First-principles data

Compound  Symmetry  Case  Method  Remark  Log10 of the equilibrium pairing constant (the pairs' concentration over the product of the lone atoms', all per host atom, in dilute solution at 100 °C)  Log10 of the equilibrium pairing constant (the pairs' concentration over the product of the lone atoms', all per host atom, in dilute solution at 400 °C)
Co  Fm3̄m  pair of nitrogen and oxygen interstitials, 108 atoms in the defect-free supercell  r²SCAN  not checked against measurements; r2SCAN overstates cobalt's moment; only an order of magnitude, with no vibrational entropy  3.3  2.4